Simulation summary

Y6BS5 [C2/m], (100) surface, 9.4-Å-thick slab by HISS → WF 3.32 eV
MgAuZn2 [I-4m2], (100) surface, 10.1 Å film by r2SCAN+SOC (remark: doubtful) → WF 4.17 eV
TaNbCo [Fmmm], (110) surface, 4.3-Å-thick slab by DFT-PBEsol → WF 4.19 eV
Au4Cu [I4/mmm], (101) surface, 11.3-Å-thick slab by DFT (LDA) → WF 5.29 eV
La3Rh2NiSn3 [P-62m], (10-10) surface, 19.4 Å film by DFT-r2SCAN → WF 2.57 eV
Ta4Rh5, (100) film, thickness ≈ 8 Å, indexed as {110} in the underlying cubic cell, Cu substituted for the outermost Rh by DFT-PBEsol → WF 4.38 eV
Ta3Al [Cmcm], (001) surface, 4.7-Å-thick slab by DFT-r2SCAN → WF 4.78 eV
Ba2LuWO6 [Fm-3m], (110) surface, 8.8-Å-thick slab by N12 → WF 3.19 eV
Cu2In2Sb [C2/m], (010) surface, 11.5 Å film by DFT-HSE06 → WF 4.37 eV
SrZn2Ge2 [P4/nmm], (100) surface, 4.3 Å film by DFT (LDA) → WF 3.95 eV
NbPd2 [I4/mmm], (110) surface, 9.4-Å-thick slab by DFT-PBEsol → WF 4.81 eV
La3Si2C2 [I4/mmm], (100) surface, 5.7 Å film by DFT-r2SCAN → WF 3.23 eV
NiNb2S4Se2, substitutional Te on the S site (Te_S) (next to 3 Nb) in a sheet, 1 of 12 replaced by HISS (remark: doubtful) → WF 5.49 eV
Cs2Pt3Te4 [Fmmm], (110) surface, 9.0-Å-thick slab by DFT-HSE06 → WF 4.25 eV
Hf3Se2, neutral Se vacancy (V_Se) in a sheet, 20-atom supercell by DFT-r2SCAN (remark: doubtful) → WF 3.85 eV
Cu2AlTeSe2 [Cmc2_1], (110) surface, 11.9-Å-thick slab by mBEEF → WF 5.58 eV